Simulation summary

Within DFT (PBEsol), a (110)-oriented Al$_{2}$PdMn surface (#123) (slab thickness = 8.0 Å) is found to have an avg. NN distance r$_{NN}$ of 2.569 angstrom, a slab thickness d between the centres of the outermost atoms of 6.201 angstrom and a shortest interatomic distance of 2.496 angstrom.

$\mathrm{As_{S}}$ (site 1 of 3) in wurtzite-stannite ZnCu$_{2}$GeS$_{4}$ (1 out of 16) was studied in DFT (PBEsol), where its substitution energy E$_{sub}$ equals 1.5 eV.